Computed values

1. lanthanum lutetium oxide (100) with an YPt3(110) overlayer: r2SCAN+rVV10 with HSE06 band edges (remark: this method failed a lab check: a barrier's change between two metals on one substrate) electron barrier 3.45 eV, hole barrier 3.10 eV
2. Fm-3m Pd(110) on I-42d AgInTe2(110): r2SCAN+rVV10 with HSE06 band edges (remark: this method failed a lab check: a barrier's change between two metals on one substrate) electron barrier 0.23 eV, hole barrier 0.57 eV
3. palladium(111)/yttrium orthosilicate (−111) stack: r2SCAN+rVV10 with HSE06 band edges electron barrier 3.71 eV
4. rhodium(001)/yttrium disilicate (111) stack: r2SCAN+rVV10 with HSE06 band edges electron barrier 2.75 eV
5. barium selenide (100) with a ZrNi3(10-11) overlayer: r2SCAN+rVV10 with HSE06 band edges (remark: this method failed a lab check: a barrier's change between two metals on one substrate) electron barrier 0.49 eV, hole barrier 2.18 eV
6. ScCo/gallium nitride (000-1): r2SCAN with HSE06 band edges (remark: this method failed its lab check) electron barrier 0.34 eV, hole barrier 2.81 eV
7. iridium triarsenide (100) with a palladium(100) overlayer: r2SCAN+rVV10 with HSE06 band edges (remark: this method failed a lab check: a barrier's change between two metals on one substrate) electron barrier 1.07 eV, hole barrier -0.34 eV
8. ScNi/3C-SiC(100): r2SCAN with HSE06 band edges (remark: this method failed its lab check) electron barrier 0.56 eV, hole barrier 1.66 eV
9. VN on 6H-SiC(000-1): r2SCAN with HSE06 band edges (remark: this method failed its lab check) electron barrier 2.21 eV, hole barrier 0.70 eV
10. InGaP2(001) [zincblende (100)] with a SrPd5(10-10) overlayer: r2SCAN+rVV10 with HSE06 band edges (remark: this method failed a lab check: a barrier's change between two metals on one substrate) electron barrier 1.00 eV, hole barrier 0.78 eV
11. osmium dioxide/6H-SiC(000-1): r2SCAN with HSE06 band edges (remark: this method failed its lab check) electron barrier 2.07 eV, hole barrier 0.84 eV
12. Zr5Si3/gallium arsenide (110): r2SCAN with HSE06 band edges (remark: this method failed a lab check: a barrier's change between two contacts on one III–V crystal; this method failed a lab check: a barrier's change between two nitrides or other such compounds on Si or Ge) electron barrier 0.42 eV, hole barrier 0.80 eV
13. film of amorphous Nb0.6Si0.4O2.3 on gallium nitride: r2SCAN with hybrid band edges (remark: a learned potential made the glass; this method failed a lab check: barrier for electrons) electron barrier 1.079 eV
14. ruthenium aluminide (110)/polar orthorhombic hafnia-structured hafnium oxide (110) stack: r2SCAN+rVV10 with HSE06 band edges electron barrier 2.92 eV
15. Ni2In/3C-SiC(100): r2SCAN with HSE06 band edges (remark: this method failed its lab check) electron barrier 0.81 eV, hole barrier 1.41 eV
16. silver(001)/tantalum pentoxide (110) stack: r2SCAN+rVV10 with HSE06 band edges electron barrier 1.83 eV